First-principles data

GGA-PBE predicts that La4Fe3Sn8 (#25) has a mean atomic volume of 26 A^3/atom.